{"compound": "clean (110) surface of tungsten", "system": "reaction TaCl5 → TaCl4* + Cl*, at a gas pressure of 10 Pa, in a 1.13 nm² simulation cell", "method": "transition-state theory on rev-vdW-DF2//r2SCAN+rVV10", "remark": "this method missed its lab check on sticking probabilities; an upper limit; no saddle was found", "log10 of the net turnover frequency in s⁻¹ at 150 °C, neglecting competing reactions": 4.1, "log10 of the net turnover frequency in s⁻¹ at 250 °C, neglecting competing reactions": 4.1, "log10 of the net turnover frequency in s⁻¹ at 350 °C, neglecting competing reactions": 4.0, "log10 of the net turnover frequency in s⁻¹ at 450 °C, neglecting competing reactions": 4.0}
{"compound": "amorphous SiO₂ with 4.1×10¹⁴ OH/cm²", "system": "reaction O-[C5H13O2Si]* + Hf(OtBu)4 → O-Hf(OtBu)3* + [C5H13O2Si]OtBu (Hf(OtBu)4 = tetrakis(tert-butoxo)hafnium) at a full inhibitor layer of trimethoxy(propyl)silane (bound by Si(nPr)(OMe)3 + H* → SiC5H13O2* + CH4O; 2.8 per nm²), less one molecule per cell,, at a gas pressure of 10 Pa, in a 1.45 nm² simulation cell", "method": "transition-state theory on ωB97M-V//r2SCAN+rVV10", "remark": "not checked against measurements; an unconfirmed saddle; crowded by its periodic images; one patch of a glass that a learned potential made; the separated products may be too high; the slab has a lower form; with estimated vibrations", "log10 of the net turnover frequency in s⁻¹ at 150 °C, neglecting competing reactions": -20.8, "log10 of the net turnover frequency in s⁻¹ at 250 °C, neglecting competing reactions": -18.5, "log10 of the net turnover frequency in s⁻¹ at 350 °C, neglecting competing reactions": -17.0}
{"compound": "amorphous HfO₂ with 6.7×10¹⁴ OH/cm²", "system": "reaction [C6H13S]* + HfCp(NMe2)3 → NMe2* + [C6H13S]Hf(C5H5)(NMe2)2 (HfCp(NMe2)3 = (cyclopentadienyl)tris(dimethylamido)hafnium) at a full inhibitor layer of hexanethiol (bound by HexSH + OH* → C6H13S* + H2O; 4.2 per nm²), at a gas pressure of 10 Pa, in a 1.19 nm² simulation cell", "method": "transition-state theory on ωB97M-V//r2SCAN+rVV10", "remark": "not checked against measurements; a higher saddle may lie on the way; from a constrained structure, not a true saddle; in the adsorbed product the ligand only bridges to the surface; one patch of a glass that a learned potential made; other bonds change too; the separated products may be too high; with estimated vibrations", "log10 of the net turnover frequency in s⁻¹ at 150 °C, neglecting competing reactions": -29.8, "log10 of the net turnover frequency in s⁻¹ at 250 °C, neglecting competing reactions": -25.4, "log10 of the net turnover frequency in s⁻¹ at 350 °C, neglecting competing reactions": -22.5}
{"compound": "amorphous Si3N4 with 4.3 NH2 and 4.3 NH per nm², carrying the product of Ru(tmm)(CO)3 → Ru(tmm)(CO)2* + CO", "system": "reaction Ru(tmm)(CO)2* + H2 → RuH(CO)2(tmm·H)* (and then RuC6H8O2 leaves to the gas), at a gas pressure of 10 Pa, in a 1.16 nm² simulation cell", "method": "transition-state theory on rev-vdW-DF2//r2SCAN+rVV10", "remark": "not checked against measurements; an upper limit; its edge-sharing tetrahedra may be unusually reactive; one patch of a glass that a learned potential made; the slab has a lower form", "log10 of the net turnover frequency in s⁻¹ at 150 °C, neglecting competing reactions": -7.0, "log10 of the net turnover frequency in s⁻¹ at 250 °C, neglecting competing reactions": -4.9, "log10 of the net turnover frequency in s⁻¹ at 350 °C, neglecting competing reactions": -3.5, "log10 of the net turnover frequency in s⁻¹ at 450 °C, neglecting competing reactions": -2.5}
{"compound": "clean (110) surface of molybdenum", "system": "reaction C6H13* + H2 → C6H14 + H* at a full inhibitor layer of hexanethiol (bound by HexSH → C6H13* + S* + ½ H2; 2.6 per nm²), at a gas pressure of 10 Pa, in a 1.54 nm² simulation cell", "method": "transition-state theory on optB88-vdW//r2SCAN+rVV10", "remark": "r2SCAN+rVV10 missed its lab check on layers' densities and losses; the loss may only thin the layer", "log10 of the net turnover frequency in s⁻¹ at 150 °C, neglecting competing reactions": 0.1, "log10 of the net turnover frequency in s⁻¹ at 250 °C, neglecting competing reactions": 0.6, "log10 of the net turnover frequency in s⁻¹ at 350 °C, neglecting competing reactions": 0.9, "log10 of the net turnover frequency in s⁻¹ at 450 °C, neglecting competing reactions": 1.2}
{"compound": "bare TiN(100)", "system": "reaction Mo(NtBu)2(NMe2)2 → Mo(NtBu)2(NMe2)* + NMe2* (Mo(NtBu)2(NMe2)2 = bis(tert-butylimido)bis(dimethylamido)molybdenum) at a full inhibitor layer of acetic acid (bound by AcOH → C2H3O2* + ½ H2; 5.6 per nm²), less one molecule per cell,, 1.78 nm² cell, gas at 10 Pa", "method": "transition-state theory on rev-vdW-DF2//r2SCAN+rVV10", "remark": "not checked against measurements; a structure isn't fully relaxed; from a constrained structure, not a true saddle; the product can fall back, so it assumes a further step that takes 1 s; with estimated vibrations", "log10 of the net turnover frequency in s⁻¹ at 150 °C, neglecting competing reactions": -23.8, "log10 of the net turnover frequency in s⁻¹ at 250 °C, neglecting competing reactions": -22.9, "log10 of the net turnover frequency in s⁻¹ at 350 °C, neglecting competing reactions": -22.3}
{"compound": "amorphous Al₂O₃ with 7.2×10¹⁴ OH/cm²", "system": "reaction Ru(tmm)(CO)3 → Ru(tmm)(CO)2* + CO (Ru(tmm)(CO)3 = tricarbonyl(trimethylenemethane)ruthenium), at a gas pressure of 10 Pa, in a 1.11 nm² simulation cell", "method": "transition-state theory on rev-vdW-DF2//r2SCAN+rVV10", "remark": "this method missed its lab check on sticking probabilities; a lower path may exist; one patch of a glass that a learned potential made; the slab has a lower form", "log10 of the net turnover frequency in s⁻¹ at 150 °C, neglecting competing reactions": -11.5, "log10 of the net turnover frequency in s⁻¹ at 250 °C, neglecting competing reactions": -9.3, "log10 of the net turnover frequency in s⁻¹ at 350 °C, neglecting competing reactions": -7.9, "log10 of the net turnover frequency in s⁻¹ at 450 °C, neglecting competing reactions": -6.8}
{"compound": "bare Ru(0001)", "system": "reaction [C2H5S]* + HfCp(NMe2)3 → NMe2* + [C2H5S]Hf(C5H5)(NMe2)2 (HfCp(NMe2)3 = (cyclopentadienyl)tris(dimethylamido)hafnium) at a full inhibitor layer of ethanethiol (bound by EtSH → C2H5S* + ½ H2; 6.3 per nm²), 1.57 nm² cell, gas at 10 Pa", "method": "transition-state theory on rev-vdW-DF2//r2SCAN+rVV10", "remark": "not checked against measurements; a structure isn't fully relaxed; an inhibitor lifts off the surface, over an unknown barrier; from a constrained structure, not a true saddle; the final products' energy is unknown; with estimated vibrations", "log10 of the net turnover frequency in s⁻¹ at 150 °C, neglecting competing reactions": -65.5, "log10 of the net turnover frequency in s⁻¹ at 250 °C, neglecting competing reactions": -54.3, "log10 of the net turnover frequency in s⁻¹ at 350 °C, neglecting competing reactions": -46.7}
{"compound": "clean (111) surface of copper", "system": "reaction [C8H20NSi]* + HfCp(NMe2)3 → NMe2* + [C8H20NSi]Hf(C5H5)(NMe2)2* (HfCp(NMe2)3 = (cyclopentadienyl)tris(dimethylamido)hafnium) at a full inhibitor layer of butyl(dimethylamino)dimethylsilane (bound by SiMe2(nBu)(NMe2) → SiC8H20N* + ½ H2; 1.3 per nm²), less one molecule per cell,, at a gas pressure of 10 Pa, in a 1.48 nm² simulation cell", "method": "transition-state theory on r2SCAN+rVV10", "remark": "not checked against measurements; from a constrained structure, not a true saddle; the final products' energy is unknown; with estimated vibrations", "log10 of the net turnover frequency in s⁻¹ at 150 °C, neglecting competing reactions": -20.3, "log10 of the net turnover frequency in s⁻¹ at 250 °C, neglecting competing reactions": -16.9, "log10 of the net turnover frequency in s⁻¹ at 350 °C, neglecting competing reactions": -14.5}
{"compound": "clean (111) surface of platinum", "system": "reaction Hf(NMe2)4 → C8H23HfN4* + H* (by C-H scission; Hf(NMe2)4 = tetrakis(dimethylamido)hafnium) at a full inhibitor layer of butanethiol (bound by BuSH → C4H9S* + ½ H2; 5.4 per nm²), less one molecule per cell,, at a gas pressure of 10 Pa, in a 1.67 nm² simulation cell", "method": "transition-state theory on r2SCAN+rVV10", "remark": "not checked against measurements; a product has no bond to the surface, and might desorb; an unconfirmed saddle; assumes that the H is carried off; with estimated vibrations", "log10 of the net turnover frequency in s⁻¹ at 150 °C, neglecting competing reactions": -17.3, "log10 of the net turnover frequency in s⁻¹ at 250 °C, neglecting competing reactions": -15.2, "log10 of the net turnover frequency in s⁻¹ at 350 °C, neglecting competing reactions": -13.7}
{"compound": "Si(100)-(2×1), with one H on each dimer atom", "system": "reaction SiH3(NSi2H6) → SiH3* + NSi2H6* (opening one of the surface's Si-Si bonds), 1.18 nm² cell, gas at 10 Pa", "method": "transition-state theory on ωB97M-V//r2SCAN+rVV10", "remark": "r2SCAN+rVV10 missed its lab check on sticking probabilities; the product can fall back, so it assumes a further step that takes 1 s; with estimated vibrations", "log10 of the net turnover frequency in s⁻¹ at 150 °C, neglecting competing reactions": -18.2, "log10 of the net turnover frequency in s⁻¹ at 250 °C, neglecting competing reactions": -15.1, "log10 of the net turnover frequency in s⁻¹ at 350 °C, neglecting competing reactions": -13.3, "log10 of the net turnover frequency in s⁻¹ at 450 °C, neglecting competing reactions": -13.3}
{"compound": "amorphous TiO₂ with 4.1×10¹⁴ OH/cm²", "system": "reaction O-H* + MoO2Br2 → O-MoOBr2(OH)*, at a gas pressure of 10 Pa, in a 1.46 nm² simulation cell", "method": "transition-state theory on HSE06-D3(BJ)//r2SCAN+rVV10", "remark": "r2SCAN+rVV10 missed its lab check on sticking probabilities; a higher saddle may lie on the way; an unconfirmed saddle; from a constrained structure, not a true saddle; one patch of a glass that a learned potential made; the product can fall back, so it assumes a further step that takes 1 s; with estimated vibrations", "log10 of the net turnover frequency in s⁻¹ at 150 °C, neglecting competing reactions": 1.6, "log10 of the net turnover frequency in s⁻¹ at 250 °C, neglecting competing reactions": -1.2, "log10 of the net turnover frequency in s⁻¹ at 350 °C, neglecting competing reactions": -3.3, "log10 of the net turnover frequency in s⁻¹ at 450 °C, neglecting competing reactions": -4.9}